Simulation summary

crystal  space group  case  method  computed direct gap Eg,dir [eV]
Li₄SrSb₂  R3̄m  -  SCAN0  2.938
Cs2NaInH6  Fm-3m  -  HSE06  2.633
LiCuAl₂S₄  I4̄  -  GW (G0W0 from r2SCAN)  3.456
LiZnPO₄  I4̄  +0.5% uniaxial strain along [100]  DD-r2SCANH  9.604